crystal & space group & case & theory & remark & result \\
\hline
sodium & P6$_3$/mmc & - & r2SCAN + Boltzmann transport with electron-phonon scattering & this method missed its lab check on Hall coefficients for a constant mean free path & ordinary R$_H$ at 295 K (H ∥ a, low-field limit, negative if electron-like) -2.35 ×10⁻¹⁰ m³/C; low-field ordinary Hall coefficient R$_H$ at 295 K for B ∥ c -2.35 ×10⁻¹⁰ m³/C; ordinary Hall coefficient R$_0$ in the weak-field limit at 295 K, averaged over directions (negative for electron-like carriers) -2.35 ×10⁻¹⁰ m³/C; 295 K Hall mobility calculated from directional means (phonon scattering only) 85 cm2/V·s \\
Ni$_2$BaSi$_2$ & Cmcm & structure optimized with r2SCAN, axes chosen so that c > a > b & PBEsol + Boltzmann transport with a constant relaxation time & the same calculation in r2SCAN missed its lab check on Hall coefficients for a constant mean free path; the mean Hall coefficient's sign depends on the scattering that is assumed & ordinary R$_H$ at 295 K (H ∥ a, low-field limit, negative if electron-like) 0.217 ×10⁻¹⁰ m³/C; weak-field ordinary Hall coefficient at 295 K with the magnetic field along the b axis 6.08 ×10⁻¹⁰ m³/C; low-field ordinary Hall coefficient R$_H$ at 295 K for B ∥ c -4.36 ×10⁻¹⁰ m³/C; ordinary Hall coefficient R$_0$ in the weak-field limit at 295 K, averaged over directions (negative for electron-like carriers) 0.648 ×10⁻¹⁰ m³/C \\